G0W0 from r2SCAN predicts that MgO2 (Pa-3) has a computed lowest direct G₀W₀ quasiparticle gap including SOC of 8.29 eV and a computed minimum direct gap minus fundamental gap from G0W0 with spin-orbit coupling of 0.13 eV. G0W0 from r2SCAN (with r2SCAN's spin-orbit coupling added) gives Mg2CdO3 (#164) a computed lowest direct G₀W₀ quasiparticle gap including SOC of 4.47 eV and a computed minimum direct gap minus fundamental gap from G0W0 with spin-orbit coupling of 0.13 eV. G0W0 from r2SCAN (with r2SCAN's spin-orbit coupling added) gives Be2Ge2AsP3 (C2) a computed lowest direct G₀W₀ quasiparticle gap including SOC of 1.98 eV and a computed minimum direct gap minus fundamental gap from G0W0 with spin-orbit coupling of 0.32 eV. G0W0 from r2SCAN (with r2SCAN's spin-orbit coupling added) predicts that Hf3SiO8 (#215) has a computed lowest direct G₀W₀ quasiparticle gap including SOC of 6.61 eV and a computed minimum direct gap minus fundamental gap from G0W0 with spin-orbit coupling of 0.04 eV.